First-principles data

We ran DFT-r2SCAN on Y2Ni3Ga (R-3m) and found that its shear modulus is 49 GPa and its E is 128 GPa.

We ran DFT-r2SCAN on VBO4 (I-4) and found that its magnetic moment per atom is 0.0 Bohr magnetons per atom.